PBEsol run on Ti3GaN2 (P63/mmc) finished: lowest zone-center optical phonon frequency (negative if imaginary) = 83.25 cm⁻¹, phonon-induced electrical resistivity parallel to the basal plane at 300 K = 61.53 μΩ·cm, phonon-limited resistivity along the c axis at 300 K = 67.62 μΩ·cm, electron-phonon coupling parameter = 0.520, 300 K electron mean free path = 3.237 nm
r2SCAN+D3(BJ)-ATM run on Rb2NaZrOF5 (I4mm) finished: low-frequency dielectric constant = 7.7
PBEsol run on Na3LuBr6 (R3) finished: electron effective mass m* = 0.32 m_e
HSE06 run on Cs2AuAlH6 (Cm) finished: bulk elastic modulus = 7 GPa
r2SCAN+rVV10 run on AlB3As4 (R3m), 10 GPa finished: DOS within ~0.2 eV of EF = 0.063 states/eV per atom
PBEsol run on Y3CuIn2Al3 (P-62m) finished: V/N = 21.2 Å³ per atom
HSE06+D3(BJ) run on ordered Ga0.875Al0.125S (P3m1) finished: V/N = 20.8 Å³ per atom
HSE06 run on Ca2RuZnO6 (I4/m) finished: formation energy per atom = -1.81 eV per atom
PBEsol run on FrRb3Br4 (Cmmm) finished: lowest zone-center optical phonon frequency (negative if imaginary) = 26.78 cm⁻¹, mean clamped-ion dielectric constant = 2.639, mean long-wavelength refractive index = 1.625
B3LYP run on PbCd3Se3Te (Pmm2), +3% biaxial strain in (010), no Poisson relaxation finished: theoretical Eg (direct) = 2.596 eV
PBEsol run on GdVO4 (I41/amd) finished: length of lattice vector a = 7.187 Å, unit-cell edge length c = 6.293 Å, crystallographic density Dx = 5.562 g/cm^3, mean nearest-neighbor separation = 1.811 Å [experimental value: a = 7.211, c = 6.35 Å (zircon type, X-ray diffraction), density 5.47 g/cm³ (single crystal)]
r²SCAN run on BaAgAuSe2 (Cmme) finished: V/N = 25.7 Å³ per atom